The removal of one surface atom as Mo(g) on Mo(100) surface carrying 1.3 adsorbed fluorine atoms per nm², with no termination before adsorption (0.79 nm² cell) was studied in rev-vdW-DF2//r²SCAN+rVV10 (remark: not checked against measurements; a rebuilt layer, which a real surface needn't reach; an upper bound; r2SCAN+rVV10's magnetism here may be an artefact), where its removal energy (at the easiest site found, with any ligands taken from the surface) equals 7.10 eV.
(Mg, Zr) co-doped layered hexagonal AlN with 12.5% Mg and 12.5% Zr on the cation sites, layers held flat (stress-free, one quasi-random Al36Mg6Zr6N48 cell) was studied in LDA (remark: not checked against measurements), where its energy relative to the wurtzite phase equals 78.7 meV per formula unit.
Ir replacing Si in beta-Si3N4 [P63/m] (net spin 0 μB at charge -3 and 1 μB at charge -4) was studied in DD-r²SCAN (remark: a lower electronic state was found; an unsure charge correction; such barriers missed their lab check, and real ones can be far lower), where its classical capture barrier from the configuration-coordinate curves (electron capture at charge -3) equals 0.25 eV and its Marcus capture barrier (electron capture at charge -3) equals 0.11 eV.
Ni_4 on ML 1T-HfS2 (lowest form found, unreacted with the surface) was studied in HSE06+D3(BJ)//r²SCAN+rVV10 (remark: the same calculation in r2SCAN+rVV10 missed its lab check), where its binding energy per atom against isolated adatoms (positive if bound) equals -0.37 eV, its binding energy per atom against free atoms (positive if bound) equals 2.98 eV and its energy to split into adsorbed clusters of 2 and 2 atoms equals 0.29 eV.
Within HISS + one-dimensional multiphonon theory with HSE06 coupling, Rh replacing Ga in wurtzite GaN (net spin 2 μB at charge 0 and 3 μB at charge -1) (remark: from an extrapolated curve; other routes probably dominate; depends on where the coupling is taken; such values missed their lab check badly, and real capture can be far faster) is found to have a direct multiphonon capture cross-section at 300 K (hole capture at charge -1) of 9.1e-22 cm².
the reaction (MeCp)* → cyclo[C(CH2)CHCHCHCH]* + H* on Ir(111) was studied in rev-vdW-DF2 (remark: not checked against measurements), where its reaction energy (each species adsorbed separately) equals -0.49 eV.
the protonolysis reaction SiCl4(g) + HN(CH3)2(g) → SiCl3N(CH3)2(g) + HCl(g) was studied in transition-state theory with Eckart tunneling on CCSD(T)//ωB97X-D3(BJ) (remark: the same calculation in ωB97M-V missed its lab check on rates), where its log10 of the rate constant in cm³ molecule⁻¹ s⁻¹ (100 °C, high-pressure limit) equals -19.8, its log10 of the rate constant in cm³ molecule⁻¹ s⁻¹ (200 °C, high-pressure limit) equals -18.7, its log10 of the rate constant in cm³ molecule⁻¹ s⁻¹ (300 °C, high-pressure limit) equals -18.0 and its log10 of the rate constant in cm³ molecule⁻¹ s⁻¹ (400 °C, high-pressure limit) equals -17.4.
Within HSE06 ΔSCF on r²SCAN geometries, a Zn atom (neighbours O at 1.85, 1.93, 2.00 and 2.11 Å; nearest metal Ga at 2.74 Å; 2.32 Å from the defect) at interstitial H (charge +1; as a hydroxyl; nearest metals Zn at 2.3 Å, In at 2.5 Å, In at 2.6 Å, Ga at 2.8 Å and Zn at 3.0 Å) in amorphous form of InGaZnO4 (remark: not checked against measurements; a learned potential made the glass; without the cell's charged background, about 0.2 eV higher per unit of positive charge) is found to have a core-level Zn 2p binding-energy shift (relative to its element's mean in the defect-free film) of 0.13 eV.
Within HSE06, a N3≡Si• dangling bond near the Si3N4/GaN polar-face interfaces (5.1 Å into the amorphous Si3N4 from interface 2, the N face, (000-1), of GaN against Si3N4) (remark: one site in one model; this method missed its lab check) is found to have a transition level above valence band of GaN (+1/0) of 1.59 eV, a transition level below conduction band of GaN (+1/0) of 1.62 eV, a transition level above valence band of amorphous Si3N4 (+1/0) of 1.16 eV and a transition level below conduction band of amorphous Si3N4 (+1/0) of 3.28 eV.
A C atom (in C3H8N; bonded to 3 H and N) of the adsorbed product of the step Hf(NEtMe)4 → Hf(NEtMe)3* + NEtMe* on clean m-ZrO2(-111) (coverage 0.75 per nm²) was studied in HSE06 ΔSCF on r²SCAN+rVV10 geometries (remark: its lab check passed, but had no case like this; the product may have lower forms), where its core-level C 1s binding energy (from the vacuum level of the adsorbate-free surface, calibrated to one measured line) equals 290.04 eV.
Within RPBE//rev-vdW-DF2, the loss of one H atom from adsorbed CH2CCH2 to the Al/Rh-terminated RhAl(110) surface, leaving CH2CCH* and H* (remark: not checked against measurements) is found to have a reaction energy (each species adsorbed separately) of -0.25 eV.
Bis(cyclopentadienyl)cobalt adsorbed on OH-terminated amorphous Al2O3 (7.2 OH nm⁻²) (1.11 nm² cell, gas at 10 Pa) was studied in transition-state theory on r²SCAN+rVV10 (remark: not checked against measurements; one patch of a glass that a learned potential made; the slab has a lower form), where its log10 of the equilibrium fractional coverage by the intact molecule, ignoring reactions (250 °C) equals -5.4.
Within B2GP-PLYP-D3(BJ)//ωB97X-D3(BJ), gaseous ZnEt(NMe2) (name: (dimethylamido)(ethyl)zinc) (remark: not checked against measurements; the ion is at best metastable) is found to have an adiabatic electron affinity of -0.31 eV and an anion vertical detachment energy of 0.58 eV.
an isolated pair of neutral Ru atoms (lowest electronic state found, spin-unrestricted) was studied in scalar-relativistic r²SCAN (remark: spin-contaminated, so the true ground state's may differ), where its net number of unpaired spins (0.45 Å apart) equals 2.
B on Si's site next to interstitial H in Si2N2O [Cmc21] (charge 0, C1 symmetry, local vibrational mode: the 2nd highest of 2, in a phonon gap) was studied in HSE06 at r²SCAN's lattice (remark: its lab check passed, but had no case like this), where its harmonic wavenumber equals 859 cm-1.
Within r²SCAN ΔSCF on r²SCAN+rVV10 geometries, a surface O atom (bonded to H and 2 Hf; accepting an H bond from O, donating an H bond to O; 0.2 Å below the adsorbate-free surface's top heavy atom) beside reacted acetic acid (split into C2H3O2 (on Hf) and H (on O)) on (001)-oriented monoclinic HfO2 after surface hydroxylation (7.6 × 10¹⁴ OH/cm² in bridging sites) (coverage 0.95 per nm²) (remark: its lab check passed, but had no case like this; other products may be lower) is found to have a core-level O 1s binding energy (from the vacuum level of the adsorbate-free surface, calibrated to one measured line) of 536.43 eV, a core-level O 1s binding-energy shift (relative to the substrate's own line) of 1.13 eV, an initial-state part of the O 1s shift (relative to the substrate's own line) of 0.36 eV and a final-state (screening) part of the O 1s shift (relative to the substrate's own line) of 0.77 eV.
Within r²SCAN molecular dynamics, one impact of a neutral 15 eV He atom on pristine W(100) (incident along the normal, on a line that passes 1.45 Å from W at the top and 1.35 Å from W 1.5 Å below the top, slab at 0 K, depths below the host's highest atom, negative above it) (remark: one trajectory, not a mean) is found to have a depth of the projectile (at 16.2 fs) of 0.67 Å, a depth of the projectile (at 19.6 fs) of 1.25 Å, a depth of the projectile (at 27.5 fs) of 2.31 Å, a depth of the projectile (at 45.3 fs) of 3.99 Å, a depth of the projectile (at 85.5 fs) of 5.94 Å and a depth of the projectile (at 164.5 fs) of 6.83 Å.
An ordered alloy with scandium at a site fraction x = 1/4 on the aluminum sublattice of AlN [P63mc] (wurtzite structure, neutral Al3ScN4 cell of symmetry P3m1, Sc fills whole (0001) planes, in shear on (10-10) along [-12-10], other stresses relaxed) was studied in r²SCAN, where its strain energy (at 21% shear strain) equals 134.3 meV/atom, its strain energy (at 22.8% shear strain) equals 151.3 meV/atom and its strain energy (at 24.5% shear strain) equals 167.7 meV/atom.
Within LAK on r²SCAN geometries, ZnO (P63mc) with Be on 2.78% of the Zn sites (1.2×10²¹ cm⁻³) (periodic array of neutral dopants, at the undoped r2SCAN lattice, no spin-orbit coupling) (remark: the same calculation in HSE06 missed its lab check) is found to have a computed change in the band gap on doping (between the host-like band edges) of 0.052 eV.
an isolated system of one neutral helium atom and one neutral iridium atom (lowest electronic state found, relative to the separate atoms) was studied in scalar-relativistic Hartree-Fock (remark: not checked against measurements; lacks spin-orbit coupling, which matters here), where its interaction energy (2 Å apart) equals 0.751 eV, its interaction energy (2.2 Å apart) equals 0.567 eV, its interaction energy (2.4 Å apart) equals 0.427 eV, its interaction energy (2.6 Å apart) equals 0.270 eV and its interaction energy (2.8 Å apart) equals 0.168 eV.
the reaction Ir(C2H4)(Cp)* → Ir(Cp)* + C2H4* on Al/Ir-terminated IrAl(110) was studied in harmonic transition-state theory on rev-vdW-DF2 (remark: this method missed its lab check on barriers), where its log10 of the forward rate constant in s⁻¹ (200 °C) equals 0.8, its log10 of the forward rate constant in s⁻¹ (300 °C) equals 3.2, its log10 of the forward rate constant in s⁻¹ (400 °C) equals 4.9 and its log10 of the backward rate constant in s⁻¹ (300 °C, per site at unit coverages) equals -1.8.
Within scalar-relativistic r²SCAN, an isolated system of one neutral copper atom and one neutral yttrium atom (lowest electronic state found) is found to have an energy of the next electron configuration found above the lowest (1.6 Å apart) of 0.21 eV, an energy of the next electron configuration found above the lowest (1.8 Å apart) of 0.11 eV, an energy of the next electron configuration found above the lowest (2 Å apart) of 0.04 eV and an energy of the next electron configuration found above the lowest (2.2 Å apart) of 0.14 eV.
Within RPBE on rescaled r²SCAN geometries (VASP), substitutional Ge on the Ru site at the (111) intrinsic stacking fault in cubic Ru [Fm-3m] (remark: not checked against measurements; the reference site may not be converged) is found to have a segregation energy (on the site nearest the fault plane, negative if bound) of 0.421 eV and a segregation energy (on the lowest site near the fault, negative if bound) of -0.051 eV.
Within B3LYP-D4/C-PCM, the second intermediate in the aqueous cleavage of the Si-O bond of Si(OPO(OH)2)(OSiH3)2-OSiH3 (a cluster model of SiO2) by HF2⁻ (3 further explicit waters, etchant at 1 mol/L, associative path; at this point: adduct) is found to have a Si-O distance (bond to the leaving group) of 1.944 Å, a Si-F distance (new bond) of 1.680 Å and an angle between the new bond and the bond to the leaving group of 177 degrees.
Within r²SCAN+rVV10//rev-vdW-DF2, the reaction NH* → H* + N* on Mo/Si-terminated tetragonal MoSi2(110) (remark: the same calculation in rev-vdW-DF2 missed its lab check) is found to have an activation barrier from the adsorbed reactant of 1.44 eV.
Vacancy-mediated C diffusion on the O sublattice in wurtzite ZnO [P63mc] (path: the lowest for long-range travel, charge 0) was studied in PBEsol (remark: a rival form or path lies close; not checked against measurements), where its migration volume (positive if pressure raises the barrier) equals 4.7 Å³, its slope of the migration barrier with tensile biaxial strain in the (001) plane equals 83 meV/%, its slope of the migration barrier with tensile strain under uniaxial stress along [100] (minimum over orientations) equals -41 meV/% and its slope of the migration barrier with tensile strain under uniaxial stress along [100] (maximum over orientations) equals 88 meV/%.
Within RPBE//r²SCAN+rVV10, the reaction Si3H8(g) → SiH(SiH3)2* + H* (dissociative adsorption; SiH(SiH3)2 goes to the Ge atom and H to the Si atom) at neighbouring atoms of two dimers in one row (bare Si and bare Ge) on adsorbate-free Si(001)-(2×1) (2.36 nm² cell) (remark: r2SCAN+rVV10 missed its lab check on barriers; a state with two lone dangling bonds may have a lower, spin-polarized form) is found to have an activation barrier (from the adsorbed state) of 0.36 eV, a transition-state energy (relative to the separated reactants) of 0.57 eV, a reverse barrier of 1.43 eV and an overall barrier (largest rise from any state to a later one) of 0.57 eV.
the gas-phase reaction Ga(SiH3)3 → Ga(SiH3)2 + SiH3 was studied in a collision-limit estimate on ωB97M-V//PBE0-D3(BJ) (remark: not checked against measurements), where its log10 of an upper bound on the high-pressure rate constant in s⁻¹ (200 °C) equals -12.7, its log10 of an upper bound on the high-pressure rate constant in s⁻¹ (300 °C) equals -7.4 and its log10 of an upper bound on the high-pressure rate constant in s⁻¹ (400 °C) equals -3.7.
Within r²SCAN-D4/SMD//B3LYP-D4, Si–H bond scission by HF2⁻(aq) in the SiGe model cluster Si(GeH3)2F–H (3 further explicit waters, etchant at 1 mol/L, an alternative to the lowest path found, associative path) (remark: this method missed its lab check; rough, as a constrained structure stands in for a saddle) is found to have a Gibbs energy barrier at 25 °C (largest rise from the reactants or any minimum reached first) of 47.0 kJ/mol.
A Ga atom (bonded to 4 O; 3.89 Å from the defect) at an O vacancy holding one H (charge +1; as H on metal; the missing O was bonded to 1 In, 2 Ga and 1 Zn; nearest metals Ga at 1.8 Å, Ga at 2.1 Å, In at 2.2 Å, Zn at 2.4 Å and Zn at 3.6 Å) in a-InGaZnO (In:Ga:Zn = 1:2:1) was studied in HSE06 on r²SCAN geometries (remark: such values missed their lab check; a learned potential made the glass; the sign means little, as η is near 1), where its quadrupole coupling C_Q of ⁷¹Ga equals -9.2 MHz.
Within HSE06, Zn on Si's site in diamond cubic Si [Fd-3m] (in its lowest form at each charge) is found to have a change in formation energy at a hydrostatic volume change of -1.5% (charge -1, Fermi level at the valence band top) of 24 meV, a change in formation energy at a hydrostatic volume change of +1.5% (charge -1, Fermi level at the valence band top) of -28 meV, a change in formation energy at -2% biaxial strain in the (001) plane in the most favourable orientation (charge -1, Fermi level at the valence band top) of -146 meV, a change in formation energy at +2% biaxial strain in the (001) plane in the most favourable orientation (charge -1, Fermi level at the valence band top) of -297 meV, a change in formation energy at -1% strain under uniaxial stress along [110] in the most favourable orientation (charge -1, Fermi level at the valence band top) of -117 meV and a change in formation energy at +1% strain under uniaxial stress along [110] in the most favourable orientation (charge -1, Fermi level at the valence band top) of -76 meV.
Within optB86b-vdW, a 4-layer stack of MoS2 in AbA CaC AbA BcB stacking (sites lettered from the bottom, anions in capitals) (remark: not checked against measurements) is found to have a valence band maximum relative to the vacuum above of -5.589 eV and a conduction band minimum relative to the vacuum above of -4.573 eV.